r2SCAN predicts that In2O3–ZrO2 glass (90.5 mol% In2O3, 9.5 mol% ZrO2) (remark: a learned potential made the glass) has a static dielectric constant of 17.487. r²SCAN+rVV10 predicts that Si0.58Al0.42O1.13N0.44 glass (remark: a learned potential made the glass) has a dielectric constant (electronic part) of 2.94 and a static dielectric constant of 7.44.